Simulation summary

vacancy-compensated, anion-doped Pca2₁ Hf0.5Zr0.5O2 with N on 3.12% of anion sites and 1.56% of O sites empty ((001) film at -2% biaxial strain, one quasi-random Hf16Zr16O61N2 cell) was studied in r2SCAN (remark: not checked against measurements), where its εr^S (static, mean) equals 21.8, its εzz^S (static, z along the film normal) equals 23.8, its direction-averaged optical permittivity equals 4.96, its static relative permittivity εr along the long axis a at constant strain equals 19.2, its ε22(0), electronic plus ionic, at fixed strain equals 22.3 and its static dielectric constant parallel to the polarization axis c at constant strain equals 23.8.
Within LDA, (Sr, Ta)-codoped t-HfO2 (P42/nmc) with dopants on 3.12% and 6.25% of cation sites, respectively (stress-free, one quasi-random Hf29Ta2SrO64 cell) (remark: the same calculation in r2SCAN+rVV10 missed its lab check; the tetragonal cell is distorted, and is tetragonal only on average) is found to have an εr^S (static, mean) of 29.1, a lowest eigenvalue of the clamped static dielectric tensor of 24.0, an ε2^S (static, ε1^S ≤ ε2^S ≤ ε3^S, principal values) of 30.6 and a maximum principal value of the clamped static dielectric tensor (constant strain) of 32.6.
polar orthorhombic (Pca21) HfO2 with Y on 12.5% of the cation sites and compensating vacancies on 3.12% of the O sites, with the dopants filling adjacent cation planes in turn, normal to the polar phase's b axis (stress-free, Hf28Y4O62 cell) was studied in HSE06, where its εr^S (static, mean) equals 21.5, its static relative permittivity εr along the long axis a at constant strain equals 19.0, its ε22(0), electronic plus ionic, at fixed strain equals 21.8 and its static dielectric constant parallel to the polarization axis c at constant strain equals 23.7.
Within LDA, Nd-substituted m-phase ZrO2 (P21/c) with a Nd cation fraction of 6.25% and a compensating O-vacancy fraction of 1.56% (clamped to the polar phase's (001) plane at 0% biaxial strain, in its own lowest orientation, one quasi-random Zr30Nd2O63 cell) (remark: not checked against measurements) is found to have an εr^S (static, mean) of 19.7, a static permittivity normal to the film at fixed strain, with its long axis along the film's normal and its twofold axis in the film's plane of 16.4, a direction-averaged optical permittivity of 5.27, a lowest eigenvalue of the clamped static dielectric tensor of 16.3, an ε2^S (static, ε1^S ≤ ε2^S ≤ ε3^S, principal values) of 20.7 and a maximum principal value of the clamped static dielectric tensor (constant strain) of 22.0.